Calculated properties

crystal; space group; measured; theory; remark; calculated band gap Eg [eV]
Cu3KTe2; #12; -; HSE; -; 1.10
CdLiSb; #216; -; HSE; -; 0.98
Al2CuGe2As5; #44; -; r²SCAN; -; 0.00
HgNa; #65; -; r²SCAN; -; 0.00
Pt2PdFe3; #65; -; r2SCAN+rVV10; -; 0.00
Bi2C2O10S; #113; -; r²SCAN; -; 4.47
CuBa2LiAs2; #187; -; HSE; -; 0.94
Be2SrNa2H8; #166; -; HSE; -; 5.33
CuRuLiSi; #129; -; GGA-PBEsol; -; 0.00
ZnMg2BN3; #194; -; HSE; -; 2.16
Tl3AsO4; #44; -; HSE; -; 3.34
Ta2SnZnO8; #3; -; HSE; -; 4.86
Na5As2H; Amm2; -; HSE; -; 1.06
Rb2SrTe2O6; #147; -; r²SCAN; -; 4.14
TlGe3TeBr5; P3m1; -; HSE; -; 0.51
LiNbTeS; R3m; -; r²SCAN; -; 0.64
GaBiO3; #63; -; HSE; -; 3.21
Rb2LiRhH6; P-3m1; -; HSE; -; 4.74
AlB2-type Ga2Dy; -; -; r²SCAN; 4f levels left out; 0.00
Ag2Mg; #63; -; r²SCAN; -; 0.00
K2TeS2; #36; -; r2SCAN+rVV10; -; 1.23
WTiLi2O6; #7; -; r²SCAN; -; 2.65
TlSeCN; #57; -; HSE; -; 2.45
Cs2O2; #64; -; GW (G0W0@r2SCAN); -; 3.84
CdZrB2O6; #148; -; HSE; -; 5.79
K2O; #62; -; HSE06+D3; -; 4.10
AgTe3; #229; AgTe3 (phase not stated): band gap = 0 eV (a metal, no gap); r2SCAN+rVV10; -; 0.00
orthorhombic NH4BF4; -; -; HSE; -; 10.15
SnZr2O5; #14; -; r²SCAN; -; 3.07
ordered ZnTe0.25S0.75; #121; -; HSE; -; 2.70
Pd5TlSe; P4/mmm; -; r2SCAN+rVV10; -; 0.00
RhBaCsH6; #216; -; HSE; -; 4.02